{"formula": "RhGe", "sg": "Pnma", "case": "neutral Ge-on-Rh antisite, 32-atom cell, Ge-rich", "xc": "PET-OMat-S (machine-learned potential)", "E_form [eV]": 0.86}
{"formula": "trigonal Se", "case": "Br substitutional, on 1 of 27 sublattice sites", "xc": "PBEsol+D3", "remark": "doubtful: it includes the strain energy of another functional's geometry", "energy of substitution [eV]": 0.28}
{"formula": "ordered NiGe0.5Si0.5", "case": "film with its surfaces parallel to the (100) planes, ~9 Å thick, outermost Ge replaced by Pt", "xc": "PBEsol", "mean nearest-neighbour (NN) spacing [Å]": 2.308, "out-of-plane distance between the outermost atoms [Å]": 7.681, "shortest interatomic distance between a substituted site and the remainder of the film [Å]": 2.423}
{"formula": "MnBi2Te4", "sg": "R-3m", "xc": "LDA (VWN)", "net magnetic moment μ [μB/atom]": 0.71}
{"formula": "beta-GaSe", "sg": "P63/mmc, hexagonal", "case": "2D form, 1 ML", "xc": "LDA", "average electron effective mass [m0]": 0.14}
{"formula": "trigonal Ca1 H2 O2", "sg": "P-3m1, trigonal", "case": "2D form, 2 ML", "xc": "r²SCAN+D3(BJ)", "directionally averaged hole effective mass (harmonic mean) [m0]": 1.302}
{"formula": "hexagonal C2 N3 Nb5", "sg": "P-6m2, hexagonal", "xc": "PBEsol", "density of states N(E) averaged over approximately EF ± 0.4 eV [states/eV per atom]": 0.418, "isotropic shear modulus μ (Hill approximation) [GPa]": 183.2, "Young's modulus (Voigt–Reuss–Hill average) [GPa]": 460.2, "elastic modulus C11 [GPa]": 555.1, "elastic modulus C12 [GPa]": 204.7, "elastic modulus C13 [GPa]": 130.9}
{"formula": "GdSb", "sg": "Fm-3m", "case": "(001) surface, 15.3 Å film", "xc": "LDA", "largest single-site spin moment (m_max) [μB]": 6.781}
{"formula": "orthorhombic Ca1 O3 Ru1", "sg": "Pnma, orthorhombic", "case": "(100) surface, 5.5 Å slab", "xc": "PBEsol", "work function [eV]": 4.63}
{"formula": "rhombohedral C1 Hf1 N1 Nb1", "sg": "R3m, rhombohedral", "case": "(11-20) surface, 6.4 Å slab", "xc": "PET-OMat-S (machine-learned potential)", "E_surf [J/m²]": 2.69}
{"formula": "AgAlTe2", "sg": "R-3m", "case": "(11-20) surface, 6.1 Å film", "xc": "PBE", "mean nearest-neighbour (NN) spacing [Å]": 2.782, "geometric slab thickness excluding atomic radii [Å]": 4.167, "shortest interatomic distance d_min [Å]": 2.728}
{"formula": "monoclinic ordered GeS0.5Te0.5", "sg": "Cm, monoclinic", "case": "(010) surface, 6.0 Å slab", "xc": "TPSS", "ionization energy [eV]": 4.74}
{"formula": "orthorhombic Al3 Ni2 Pt1", "sg": "Cmmm, orthorhombic", "xc": "PBEsol", "atomic volume [Å³ per atom]": 12.6}
{"formula": "hexagonal Pb1 S1", "sg": "P63mc, hexagonal", "case": "(11-20) surface, 4.1 Å slab", "lab value": "Pb1 S1 (Fm-3m): electron affinity 4.6 eV (300 K)", "xc": "revPBE", "EA [eV]": 2.72}
{"formula": "cubic Cl5 Eu4 F3", "sg": "P-43m, cubic", "xc": "SevenNet-l3i5 (machine-learned potential)", "remark": "doubtful: the cell and its end members may not have kept one structure", "alloy formation enthalpy from the Fm-3m parent compounds EuF2 and EuCl2 [meV per atom]": 124.8}
{"formula": "hexagonal Hg1 S3 Zn2", "sg": "P63mc, hexagonal", "case": "neutral Zn vacancy (site 2 of 2), vs. pure elements, 36 atoms/cell", "xc": "LDA", "remark": "doubtful: it includes the strain energy of another functional's geometry", "E_form [eV]": 4.05}
{"formula": "orthorhombic Mn1 O4 Pb1", "sg": "Cmmm, orthorhombic", "case": "-1.2% biaxial strain in the (001) plane, {001} in the parent tetragonal cell", "xc": "PBE", "length of lattice vector a [Å]": 6.611, "b [Å]": 6.736, "lattice constant c [Å]": 3.190}
{"formula": "trigonal As1 In3 Sb2", "sg": "P3m1, trigonal", "case": "Mg replacing In (next to 1 As and 3 Sb), on 1 of 12 sublattice sites", "xc": "SCAN", "remark": "doubtful: it includes the strain energy of another functional's geometry", "energy of substitution [eV]": 0.03}
{"formula": "Mo1 Nb1 S4", "case": "2D form", "xc": "PBEsol", "work function [eV]": 6.10}
{"formula": "orthorhombic Cd1 Cl4 Na2", "sg": "Pbam, orthorhombic", "case": "neutral Na vacancy, vs. pure elements, 28 atoms/cell", "xc": "MACE-MPA-0+D3(BJ) (machine-learned potential)", "E_form [eV]": 4.00}
{"formula": "orthorhombic Al1 As1 Co1 Ni1", "sg": "Pmc21, orthorhombic", "case": "(010) surface, 17.1 Å slab", "xc": "AM05", "density of states N(E) averaged over approximately EF ± 0.2 eV [states/eV per atom]": 0.434}
{"formula": "orthorhombic N3 Nb2 V1", "sg": "Pmn21, orthorhombic", "case": "(100) surface, 5.8 Å slab", "xc": "RPBE", "work function [eV]": 3.79}
{"formula": "Be2Cd2HgTe5", "sg": "R3m", "xc": "LDA", "atomic volume [Å³ per atom]": 28.3}
{"formula": "orthorhombic H1 In1 O2", "sg": "Pmn21, orthorhombic", "case": "(100) surface, 9.9 Å slab", "xc": "HSE06@PBE", "ionization energy [eV]": 7.83}
{"formula": "tetragonal Hg1 Na2 O2", "sg": "I4/mmm, tetragonal", "case": "(110) surface, 7.4 Å slab", "xc": "vdW-DF-cx", "calculated Eg (direct) [eV]": 1.959}
{"formula": "rhombohedral In1 Sb1 Te3", "sg": "R3m, rhombohedral", "case": "2D form, 1 ML", "xc": "LDA", "remark": "doubtful: it includes the strain energy of another functional's geometry", "E_f [eV per atom]": -0.14}
{"formula": "β-Si3N4", "sg": "P63/m", "case": "neutral Li interstitial, 28-atom cell", "xc": "PBE", "remark": "doubtful", "total magnetic moment per cell [μB]": 0.003, "largest single-site spin moment (m_max) [μB]": 0.000}
{"formula": "zinc-blende ScN", "case": "neutral N vacancy, in the nitrogen-rich limit, using a cell of 32 atoms", "xc": "PBEsol", "E_form [eV]": 4.22}
{"formula": "cubic Ce1 Te1", "sg": "Pm-3m, cubic", "case": "(110) surface, 10.6 Å slab", "xc": "LDA", "E_surf [J/m²]": 0.77}
{"formula": "InGaAlN3", "sg": "Cm", "case": "(010) surface, 4.9 Å film", "xc": "HSE06@PBE", "calculated Eg (direct) [eV]": 1.874}
{"formula": "hcp Ru", "sg": "P63/mmc", "case": "neutral B interstitial, 36-atom cell", "xc": "PBE", "density of states N(E) averaged over approximately EF ± 0.4 eV [states/eV per atom]": 0.812}
{"formula": "orthorhombic Hf1 O4 W1", "sg": "Cmmm, orthorhombic", "case": "(010) surface, 10.4 Å slab", "xc": "PBEsol", "E_surf [J/m²]": 1.03}